Simulation summary

The reaction Al* + 3 F* + 2 CH3OH(g) → Al vacancy + AlF(OCH3)2(g) + 2 HF(g) at a top Al atom (originally bonded to 3 F and 3 O) on F-terminated α-Al₂O₃(0001) (10.2 F/nm²) (in a rebuilt form of the surface, 1.37 nm² cell) was studied in ωB97M-V//r2SCAN+rVV10 (remark: r2SCAN+rVV10 missed its lab check on which materials etch; the starting site has a lower form; the surface has many rebuilt forms, and lower ones may exist), where its energy change of the overall reaction per etched atom equals 5.55 eV.

Within r2SCAN + Landauer transport, phosphorus at the symmetric [001] tilt boundary Σ13 (510) of bcc molybdenum (interstitial, 3.95 solute atoms per nm²) (remark: this method missed its lab check on pure metals' clean boundaries; may not be converged) is found to have a solute-induced increase in specific grain boundary resistance of 0.321 fΩ m², a resistance–area product (RA) of 0.909 fΩ m², a mean electron reflection probability of 52.9 % and a G/A (Landauer) of 0.5819 ×10¹⁵ S/m².

Within PBE0-D3(BJ)//ωB97X-D3(BJ), gaseous BCpCl2 (name: dichloro(cyclopentadienyl)borane) (remark: not checked against measurements) is found to have a vertical IP of 8.58 eV, a first adiabatic ionization energy of 8.27 eV, an adiabatic electron affinity (EA_a) of 0.98 eV and an E(neutral) − E(anion) at the anion's equilibrium geometry of 1.64 eV.

Within ωB97M-V/SMD//B3LYP-D4, the aqueous oxidation of the Ge-H bond of GeH(GeH3)2-H (a cluster model of germanium) by H2O2 with HCl (3 further explicit waters, etchant at 1 mol/L, its parts already together, one-step oxidation) (remark: this method missed its lab check; B3LYP-D4 and ωB97M-V disagree, so the saddle may be misplaced; ωB97M-V's barriers for Ge and SiGe are far above those from measured etch rates) is found to have a Gibbs free energy of activation ΔG‡ at 25 °C for the greatest climb from the reactants or any previously reached minimum of 126.4 kJ mol⁻¹ and a log10 of the per-bond transition state theory rate in s⁻¹ at 25 °C with 1 M preformed etchant complex of -9.3.